At the G0W0@ωB97X-D3(BJ)//ωB97X-D3(BJ) level, gaseous Ga(NEt2)2 (name: bis(diethylamido)gallium) (remark: not checked against measurements) shows an E<sub>B</sub> of occupied level 19 (numbered from the HOMO, degenerate levels grouped) of 16.1 eV, an E<sub>B</sub> of occupied level 20 (numbered from the HOMO, degenerate levels grouped) of 18.7 eV, an E<sub>B</sub> of occupied level 21 (numbered from the HOMO, degenerate levels grouped) of 19.0 eV, an E<sub>B</sub> of occupied level 22 (numbered from the HOMO, degenerate levels grouped) of 20.4 eV, an E<sub>B</sub> of occupied level 23 (numbered from the HOMO, degenerate levels grouped) of 22.6 eV and an E<sub>B</sub> of occupied level 24 (numbered from the HOMO, degenerate levels grouped) of 22.7 eV. According to rev-vdW-DF2, Al(CH<sub>3</sub>)<sub>2</sub>Cl adsorbed on the Cp-precovered, Al/Ni-terminated NiAl(110) surface (3.7 Cp/nm²) (1.64 nm² surface supercell) has a sum of net atomic Bader charges over the adsorbate of -0.02 e, an adsorption-induced work function change of 0.60 eV and a highest harmonic vibrational frequency of the adsorbate of 3024 1/cm. At the PBEsol on HSE06 geometries level, interstitial C (charge 0; 0.9 Å into the 4H-SiC from the interface; nearest its centre are C at 0.0 Å, C at 1.4 Å and C at 1.5 Å) in a stack of SiO<sub>2</sub>-covered 4H-SiC(1-100) (remark: atoms' shifts narrowly missed their lab check; one small model of the interface; includes a wider rearrangement of the stack; atoms move off their sites) shows a defect-induced initial-state C 1s core-level shift for one atom 1.4 Å from the defect center of -0.78 eV, a defect-induced initial-state C 1s core-level shift for one atom 1.5 Å from the defect center of 0.82 eV, a defect-induced initial-state C 1s core-level shift for one atom 1.6 Å from the defect center of 0.95 eV, a defect-induced initial-state Si 2p core-level shift for one atom 2.5 Å from the defect center of 0.01 eV, a defect-induced initial-state Si 2p binding-energy shift for one atom 2.6 Å from the defect center (lower-valued of 2 site types at that distance) of -0.46 eV and a change in Si 2p binding energy on introducing the defect (initial-state model, single atom, higher in value of 2 kinds of site 2.6 Å from the defect centre) of 0.03 eV. According to B3LYP-D4/C-PCM, H<sub>3</sub>PO<sub>4</sub>-assisted hydrolysis of the Si–N bond in the silicon nitride cluster model SiF<sub>3</sub>-NHSi(NH<sub>2</sub>)<sub>3</sub> in aqueous solution (3 added explicit waters, c(etchant) = 1 mol/L, along the associative path) (remark: this method missed its lab check; ωB97M-V's Si-N barriers are far below those from measured etch rates) has a Gibbs energy change at 25 °C on going from the structure at the foot of the ωB97M-V barrier to the one at its top of 22.6 kJ mol⁻¹. At the r2SCAN level, the zirconium nitride ZrN [Fm-3m] (under [110] uniaxial tensile stress) shows a true tensile stress at 15% strain of 37.9 GPa, a true tensile stress at 17.5% strain of 40.8 GPa and a true tensile stress at 20% strain of 42.9 GPa. According to PBEsol on r2SCAN geometries, substitutional indium on an niobium site in a-NbN (averaged over sites) (remark: not checked against measurements; a learned potential made the glass) has a site-substitution energy against elemental bulk In and Nb of 3.52 eV. At the r2SCAN+rVV10 level, the reaction Se-Se + HCl → Se-Cl + H-Se of one molecule with one Se-Se bond in As<sub>2</sub>Se<sub>3</sub> in the amorphous state (at one 2.35 Å bond picked for a low transition state and for a low product, with the attacked Se bonded to 1 Se and 1 As, and the leaving Se to 1 Se and 1 As at an angle of 92° to the bond, at the transition state) (remark: a learned potential made the glass; the highest of 2 saddles) shows an imaginary vibrational frequency with the remaining glass atoms frozen of 30 1/cm, a separation between the attacked Se and the departing Se of 2.55 angstrom, a separation between the Se under attack and the incoming molecule's Cl of 3.59 angstrom, a d(Cl_molecule–H_transferred) of 1.71 angstrom and a Se(leaving)–H(transferred) distance of 1.62 angstrom. According to harmonic transition-state theory on optB88-vdW//rev-vdW-DF2, N<sub>2</sub>H<sub>4</sub>* → 2 NH<sub>2</sub>* on F-precovered Ir(111) (7.8 F/nm²) (1.03 nm² surface supercell) (remark: the same calculation in rev-vdW-DF2 missed its lab check on clean surfaces' barriers; any barrier to entering the layer is left out) has a log10(s<sub>r</sub>) at 300 °C, with s<sub>r</sub> the reactive sticking coefficient without blocking by the layer of 0.0. According to ωB97X-D3(BJ), the MoO<sub>2</sub>Cl<sub>2</sub> + HBr → MoO<sub>2</sub>BrCl + HCl protolysis transition state in the gas phase (via the spin-singlet route) has a length of the forming H–Cl bond of 1.62 angstrom and a forming-bond H-Cl Mayer BO of 0.37. At the ωB97M-V//r2SCAN+rVV10 level, the reaction Sc(CF3COO)2* + F* → Sc vacancy + ScF(CF3COO)2(g) at a top Sc atom (originally bonded to 5 F) on ScF<sub>3</sub>(100) at its fivefold site (surface unit cell of 1.62 nm²) (remark: not checked against measurements; a state may be metastable; includes a rearrangement of the surface; the vacancy's form may be peculiar to r2SCAN+rVV10) shows a desorption energy of the etching product of 6.02 eV. According to DD-r2SCAN, Rh at the Hf position in hafnium zirconium oxide HfZrO<sub>4</sub> [Pc] (μ<sub>tot</sub>(q = -2) = 1 μB, μ<sub>tot</sub>(q = -3) = 0 μB, q = -3 in a metastable atomic configuration) (remark: a lower electronic state was found; such values missed their lab check) has a ΔE<sub>rel</sub> at q = -2, initial geometry q = -3 of 1.35 eV and a ΔE<sub>rel</sub> at q = -3, initial geometry q = -2 of 1.38 eV. At the HSE06 level, N replacing O near the interface of an amorphous Al<sub>2</sub>O<sub>3</sub> layer on amorphous InGaZnO<sub>4</sub> (site with 2 Ga, 1 In and 1 Zn neighbors in amorphous InGaZnO<sub>4</sub>, 6.6 Å away from interface 2) (remark: one site in one model; a metastable level; the glass itself may hold the carrier; includes a wider rearrangement of the stack; not converged with the cell's size; an unsure charge correction; this method missed its lab check; includes rebonding) shows a vertical transition level relative to the a-InGaZnO<sub>4</sub> valence band maximum, q = +4 → +5 of 0.51 eV, an E<sub>rel</sub> (q: +4 → +5, after the vertical transition) of 1.84 eV and a configuration coordinate displacement ΔQ for the +5/+4 transition of 13.6 amu^½ Å. According to HSE06, a vacant As site near the interface of Al<sub>2</sub>O<sub>3</sub> with As-terminated GaAs(001) (6.5 Å into the GaAs from interface 1, the upper As-terminated (001) face of GaAs against Al2O3, at a site bonded to 4 Ga) (remark: one site in one model; a metastable level; the defect moves or rebonds away from this site; not converged with the cell's size; this method missed its lab check) has a thermodynamic charge-state transition energy (-2/-3) measured from the valence band top of amorphous Al<sub>2</sub>O<sub>3</sub> of 4.49 eV and a depth of the (-2/-3) defect level below the conduction band edge of amorphous Al<sub>2</sub>O<sub>3</sub> of 0.95 eV. At the r2SCAN ΔSCF on r2SCAN+rVV10 geometries level, a surface Cu atom (bonded to H and O; 0.8 Å below the adsorbate-free surface's top heavy atom) beside reacted trisilylamine (split into H8NSi3 (on Cu and O) and H (on Cu)) on bare Cu2O(111) (coverage 0.81 per nm²) (remark: its lab check passed, but had no case like this; another termination may be more stable; the surface is metastable, as it has a lower form; other products may be lower; less sure for a transition metal in a compound) shows an E<sub>B</sub>(Cu 2p3/2) − E<sub>B</sub>(substrate Cu 2p3/2) of 0.12 eV, an initial-state part of BE(Cu 2p3/2) − BE(substrate Cu 2p3/2) of -0.65 eV and a final-state (screening) contribution to the Cu 2p3/2 binding energy shift from the substrate line of 0.77 eV. At the HSE06 level, Fe at the Ga position neighboring Mg at the Ga position in beta-Ga<sub>2</sub>O<sub>3</sub> [C2/m] (charge 0, spin 2, on the Ga site with 6 O at a mean 2.00 Å and the Ga site with 6 O at a mean 2.00 Å, about C1 symmetry, nucleus: Ga with 4 O at 1.82 to 1.88 Å, 3.33 Å from the atom with the most spin) shows a nuclear quadrupole coupling constant (NQCC) of gallium-69 of 18.4 MHz, a quadrupole asymmetry parameter of 0.55, a net spin within the atom's Voronoi cell of 0.006 electrons, an integrated s spin density inside the atomic PAW sphere of 0.002 electrons, a net p-electron spin within the atom's projector augmented-wave sphere of 0.004 electrons and a d-projected spin magnetization within the atom's PAW sphere of 0.001 electrons. According to rev-vdW-DF2, NH2NH adsorbed on Ru(0001) precovered with 5.9 CH3 per nm² (1.02 nm² cell) has a d(N_ads–Ru_surf), shortest of 2.13 angstrom, a nitrogen–hydrogen bond length in the adsorbate of 1.03 angstrom and a N-N bond length of the adsorbed species of 1.45 angstrom. According to RPBE on rescaled r2SCAN geometries, an unsupported nanowire of diameter 0.65 nm with its axis along [0001], made of tantalum silicide TaSi<sub>2</sub> [P6<sub>2</sub>22] (15-atom Ta<sub>5</sub>Si<sub>10</sub> repeat unit) (remark: partly reconstructed from the ideal cut) has a Fermi-level DOS per atom of 0.250 states/(eV atom). According to HSE06 on r2SCAN+rVV10 geometries, 2H-MoSe2 (P63/mmc) with Re on 4.17% of the Mo sites (6.7×10²⁰ cm⁻³) (bulk layered crystal, periodic array of neutral dopants, at the undoped r2SCAN+rVV10 lattice, no spin-orbit coupling) (remark: this method missed its lab check; the sampled k-points may miss some valleys) has an optical effective mass m*<sub>opt</sub> of the dopant-free host with as many extra electrons and a uniform neutralizing background of 0.614 m_e and a bare free-carrier plasmon energy of the impurity-free host with the same number of added electrons in jellium of 1.23 eV. According to r2SCAN with semicore states, an O atom (bonded to 1 In and 2 Ga at 1.88 to 2.10 Å) in amorphous oxide with a metal composition of In:Ga:Zn = 3:2:1 (undefected host, quenched structure no. 8) (remark: such values missed their lab check; a learned potential made the glass) has a ¹⁷O C_Q of 4.14 MHz. According to HSE06 ΔSCF, a Si atom (bonded to 4 O at 1.59 to 1.70 Å; 2.7 Å from the defect's centre; 1.6 Å into the amorphous SiO2 from the interface) at an O vacancy with added 2 H (charge +4; 0.3 Å into the amorphous HfO2 from the interface) in a stack of amorphous HfO<sub>2</sub> film on amorphous SiO<sub>2</sub> (remark: atoms' shifts narrowly missed their lab check; one small model of the interface; includes a wider rearrangement of the stack; an unsure alignment; the passivant doesn't stay bonded at the defect; the frozen core made Si's shifts 12% too large in test molecules) has a Si 2p XPS peak shift toward higher binding energy from the average position inside the amorphous SiO<sub>2</sub> before the defect is introduced of 2.02 eV. At the PBE0-D3(BJ)//ωB97X-D3(BJ) level, gaseous Sn(MeCp)2 (name: bis(methylcyclopentadienyl)tin) (remark: not checked against measurements) shows an ionisation energy (vertical) of 7.39 eV, an adiabatic ionization potential with rearrangement of the cation of 6.89 eV, an electron affinity (adiabatic, anion rearranged) of 0.36 eV and a VDE of the anion after isomerisation of 1.40 eV. At the ωB97M-V/SMD//B3LYP-D4 with no outer waters level, the aqueous conversion of [Hf(C3H2O4)(OH)(H2O)5]⁺ (square antiprismatic, singlet, ligand bound by 2 carboxyl O) to [Hf(C3H2O4)(OH)(H2O)3]⁺ (octahedral, singlet, ligand bound by 2 carboxyl O) (balanced by liquid water; ligand, in any protonation state: malonate) (remark: not checked against measurements) shows a ΔG° at 25 °C of -10.1 kJ mol⁻¹. At the harmonic transition-state theory on optB88-vdW//rev-vdW-DF2 level, the reaction Si<sub>2</sub>Cl<sub>6</sub>* → 2 SiCl<sub>3</sub>* on Si-terminated tetragonal MoSi<sub>2</sub>(112) precovered with 4.8 I per nm² (1.24 nm² surface supercell) (remark: the same calculation in rev-vdW-DF2 missed its lab check on clean surfaces' barriers; the barrier may be too high, as the path starts above the reactants' lowest state; the surface itself rearranges; the layer rearranges into a higher form than its reference, and a lower one may exist; may be too fast, as any rise to the separated fragments isn't counted) shows a decadic logarithm of the forward rate coefficient in s⁻¹ at 200 °C of -17.2, a decadic logarithm of the forward rate coefficient in s⁻¹ at 300 °C of -12.2, a decadic logarithm of the forward rate coefficient in s⁻¹ at 400 °C of -8.6 and a log10(s<sub>r</sub>) at 300 °C, with s<sub>r</sub> the reactive sticking coefficient without blocking by the layer of -24.6. At the r2SCAN with half a core hole level, an O atom (of a hydroxyl; neighbours Zn at 2.01 Å (which has 4 O), Zn at 2.14 Å (4 O), In at 2.49 Å (6 O); H at 0.976 Å; 0.98 Å from the defect) at interstitial H (charge +1; as a hydroxyl; nearest metals Zn at 2.4 Å, Zn at 2.4 Å, Zn at 2.6 Å, Zn at 2.6 Å and In at 2.7 Å) in In-Zn-O in the amorphous phase (In:Zn at. ratio 1:5) (1 eV smearing, energy calibration from the experimental ZnO peak position) (remark: such values missed their lab check; a learned potential made the glass) shows an O K-edge absorption onset at a cross section of 0.25 Mb of 533.63 eV, a centre of gravity of the oxygen K-edge X-ray absorption spectrum over 528–548 eV of 539.37 eV, a photon energy of the 1st of 2 absorption maxima at the oxygen K edge of 538.0 eV and an O K-edge XAS peak position (peak 2 of 2) of 544.2 eV.